L12 YAl3 (Pm-3m), Ca substituting for Y, 25% Ca
functional: GGA-PBEsol
DOS within ~0.4 eV of EF: 0.316 states/eV per atom